Calculated properties

Sc4Ni8Pt8Zn3Au (Fmm2) by hybrid DFT (HSE06) (remark: doubtful: it includes the strain energy of another functional's geometry) -> energy of mixing from ScNi2Pt2Au and ScNi2Pt2Zn in the Imm2 structure -8.980 meV/atom